Simulation summary

When the 193Ir Mössbauer spectrum of Mg2Ni3IrSi4 in P-4m2 is calculated with DFT (r2SCAN), the δ(Ir) relative to metallic Ir is 0.67 mm/s. When the Mössbauer signal from 193Ir nuclei in Li$_4$Ir$_2$GaSi in P$\bar{4}$m2 is calculated with DFT (r2SCAN), the δ(Ir) relative to metallic Ir is 0.88 mm/s. When the Mössbauer signal from 193Ir nuclei in Zr$_3$NiIr$_2$Zn$_2$Ga in Amm2 is calculated with DFT (r2SCAN), the δ(Ir) relative to metallic Ir is 1.91 mm/s. We ran DFT (r2SCAN) on the Mössbauer signal from 193Ir nuclei in Ir$_2$HfAl in P4/mmm and found that its δ(Ir) relative to metallic Ir is 0.39 mm/s.